Computed values

monoclinic Zn5PtMg6 (space group P2/m) | r2SCAN meta-GGA | CIE 1976 lightness: 94 | CIELAB a*: -1 | colour coordinate b*: 4 | chroma C*: 4
Y3Ir3Zn (space group Cmcm) | r2SCAN meta-GGA | Y 4d PDOS per atom integrated over occupied states: 2.0 | yttrium 4d band centre (filled states only, Fermi level at zero): -2.60 eV | Ir 5d PDOS per atom integrated over occupied states: 8.2 | iridium 5d band centre (filled states only, Fermi level at zero): -2.62 eV | Zn 3d PDOS per atom integrated over occupied states: 9.9 | zinc 3d band centre (filled states only, Fermi level at zero): -7.20 eV
hexagonal Fe4BaO7 (space group P6_3/m) | r²SCAN with spin–orbit coupling | MAE/V: 0.17 MJ/m³ | E_MAE: 0.043 meV per magnetic atom
tetragonal Al4CuSc5 (space group P4/mmm) | r2SCAN meta-GGA (remark: metallic, and in good metals electrons carry most of the heat) | Pugh's ratio B/G: 1.81 | longitudinal acoustic velocity: 6.40 km s⁻¹ | shear sound velocity: 3.61 km s⁻¹ | average sound velocity: 4.02 km s⁻¹ | TD: 449 K | κph,min: 1.1 W/mK
orthorhombic TaCuS3 (space group Pnma) | r2SCAN meta-GGA | me*: 1.40 m₀
monoclinic ScBiAg2S4 (space group P2/m) | r2SCAN meta-GGA | atomic volume: 20.9 Å³ per atom
monoclinic Nb4Ta2Si3C3 (space group C2/c) | r2SCAN meta-GGA | atomic volume: 13.8 Å³ per atom
tetragonal RhNi2Sb (space group I-4m2) | r2SCAN meta-GGA | Ni 3d partial density of states at the Fermi level per eV per Ni atom: 0.84 | Rh 4d partial density of states at the Fermi level per eV per Rh atom: 0.68 | Sb 5s partial density of states at the Fermi level per eV per Sb atom: 0.037 | Sb 5p partial density of states at the Fermi level per eV per Sb atom: 0.21